crystal & space group & case & method & remark & energy of substitution [eV] \\
\hline
Cu3 Ga1 In2 Se6 & C2 & Cd$_\text{Cu}$ (site 2 of 4), 1 out of 6 & r²SCAN & - & 0.4 \\
In2 P2 Sr1 & R$\bar{3}$m & Sn$_\text{In}$, 1 out of 14 & PET-MAD-S 1.6+D3(BJ) (machine-learned potential) & - & 0.7 \\
Cu4 Nb1 Pd1 & F$\bar{4}$3m & Mo$_\text{Nb}$, 1 out of 4 & SOGGA & doubtful: it includes the strain energy of another functional's geometry & 1.4 \\
K2NiF4-type distrontium ruthenate & - & Y$_\text{Sr}$, 1 out of 10 & MACE-MPA-0 (machine-learned potential) & - & -1.3 \\
Ga1 Ge1 Mn1 & P4/nmm & Cu$_\text{Ge}$, 1 out of 8 & PBEsol & - & 0.3 \\
Cd1 Cu2 Ge1 Se2 Te2 & C2 & Fe$_\text{Ge}$, 1 out of 4 & PBEsol & - & 0.8 \\
MgZn2S3 & P31m & As substituting for S (next to 4 Zn), 1 in 18 & HSE06 & doubtful: it includes the strain energy of another functional's geometry & 3.0 \\
Ti & P6/mmm & Si substituting for Ti (11-fold site), 1 in 36 & PBEsol & - & -1.3 \\
Ge4 Hf1 N8 Si1 & R3m & P$_\text{N}$ (next to 1 Si), 1 out of 32 & HSE06 & doubtful: it includes the strain energy of another functional's geometry & 3.5 \\
TiO$_2$ (titanium dioxide) & P3$_1$21 & Cl$_\text{O}$, 1 out of 18 & vdW-DF-C09 & doubtful: it includes the strain energy of another functional's geometry & 3.0 \\
Au1 Ga1 Sc1 & P$\bar{6}$m2 & Cd$_\text{Ga}$, 1 out of 12 & r2SCAN+SOC & doubtful: it includes the strain energy of another functional's geometry & 1.1 \\
Ir1 Rh2 Ti3 & P4/mmm & Nb$_\text{Ti}$ (next to 8 Rh and 4 Ti), 1 out of 12 & r2SCAN+D3(BJ) & - & 0.8 \\
Fe4 Sc1 Ta1 & F$\bar{4}$3m & Zr$_\text{Ta}$, 1 out of 4 & r²SCAN & - & -0.5 \\
VNiP & P-62m & Ag substituting for Ni, 1 in 9 & LDA & doubtful: it includes the strain energy of another functional's geometry & 3.0 \\
MgTiF$_6$ (magnesium hexafluorotitanate) & R$\bar{3}$ & Sb$_\text{Ti}$, 1 out of 4 & r2SCAN+D3(BJ)-ATM & doubtful: it includes the strain energy of another functional's geometry & 7.2 \\
Co1 Mn1 Ni1 Pd1 & P4$_2$/mmc & Pt$_\text{Co}$, 1 out of 8 & r²SCAN & - & -0.8 \\
Al3 As2 P1 & I$\bar{4}$m2 & Zn$_\text{Al}$ (next to 2 As and 2 P), 1 out of 15 & r²SCAN & - & 1.6 \\
Br4 K1 Pd1 Rb1 & Pmmm & Ba$_\text{Rb}$, 1 out of 8 & PBEsol & - & -2.0 \\
Si7C4Ge3 & P1 & N substituting for C (site 1 of 4), 1 in 8 & PBEsol & - & -1.1 \\
Cu2Sb-type MnAlGe & P4/nmm & Si substituting for Al, 1 in 8 & PET-OMat-S (machine-learned potential) & - & 0.5 \\
N4 Ta2 Ti1 Zr1 & Pmm2 & Mo$_\text{Ti}$, 1 out of 4 & optB88-vdW & doubtful: it includes the strain energy of another functional's geometry & 2.7 \\
Ti2MoPd & P4/mmm & Hf substituting for Mo, 1 in 8 & r2SCAN+rVV10 & - & 0.8 \\
Ca6 Ge1 Pd2 & P31m & Ag$_\text{Pd}$, 1 out of 6 & MACE-MPA-0 (machine-learned potential) & - & 0.8 \\
Hg3 S1 Te2 & C2 & Sb$_\text{Te}$, 1 out of 8 & HSE06 & doubtful: it includes the strain energy of another functional's geometry & 1.2 \\
Chevrel-phase Mo$_3$S$_4$ & - & Nb$_\text{Mo}$, 1 out of 12 & r2SCAN+rVV10 & - & -0.7 \\
Sc2FeCo3 & R-3m & Ni substituting for Fe, 1 in 4 & r2SCAN+rVV10 & - & 0.0 \\
HfZr3NbN5 & Cm & O substituting for N (site 5 of 5), 1 in 15 & OFR2 & doubtful: it includes the strain energy of another functional's geometry & -1.3 \\
filled skutterudite ThPt$_4$Ge$_{12}$ & - & Zn$_\text{Pt}$, 1 out of 8 & PBEsol & - & 1.8 \\
Al1 Ni8 Zr3 & Cm & Nb$_\text{Zr}$ (next to 1 Al, 12 Ni and 3 Zr), 1 out of 9 & PET-OMat-S (machine-learned potential) & - & 0.9 \\
stannite Cu$_2$ZnSiTe$_4$ & I$\bar{4}$2m & C$_\text{Si}$, 1 out of 5 & r²SCAN & - & 3.6 \\
Cu1 Ge2 Mn2 & P2/c & As$_\text{Ge}$ (6-fold site), 1 out of 12 & r²SCAN & doubtful & -0.2 \\
O15 Ti8 & P$\bar{1}$ & N$_\text{O}$ (site 14 of 15), 1 out of 30 & PBEsol & doubtful & 3.0 \\